Calculated properties

CoGeO3 [Cmmm]; r2SCAN+U; density: 6.12 g/cm³
calcium vanadium oxide CaV4O9 [#85]; r2SCAN+U; density: 3.73 g/cm³; energy above competing phases: 6 meV/atom
Ni2Au7Ga3 [P4/mmm]; r2SCAN meta-GGA; density: 15.26 g/cm³; energy above competing phases: 57 meV/atom; cohesive energy: 3.60 eV/atom; states at Fermi level: 0.31 per eV per atom
europium rhodium indium arsenide EuRh5InAs2 [#123]; DFT (PBE); density: 10.01 g/cm³; cohesive energy: 4.89 eV/atom; states at Fermi level: 0.94 per eV per atom
iron chromium oxide FeCrO4 [#119]; r2SCAN+U; density: 2.04 g/cm³
rhombohedral perovskite LaNiO3; DFT (PBE); density: 7.10 g/cm³; energy above competing phases: -47 meV/atom; cohesive energy: 5.82 eV/atom; states at Fermi level: 0.35 per eV per atom [lab value: density = 7.212 g/cm³ (perovskite, from unit-cell volume)]
Cd1 P1 Ra1 Sb1 [#129]; DFT (PBE); density: 6.71 g/cm³; cohesive energy: 2.62 eV/atom; states at Fermi level: 0.12 per eV per atom
CsSr2Cl5 [I4/mcm]; r2SCAN+rVV10; density: 3.41 g/cm³; energy above competing phases: 26 meV/atom; cohesive energy: 4.18 eV/atom